Calculated properties

Q: What does r²SCAN give for W substituting for Zr in ZrNi2Si2 (P4/nmm) (1 in 8)?
A: The substitution energy is 3.45 eV.

Task: estimate the HSE06 result for a Pb_Sn center (site 1 of 7) in ordered Sn0.4375Ge0.375Si0.1875 (Pm) (substituted fraction x = 1/14).
Answer: substitution energy 0.55 eV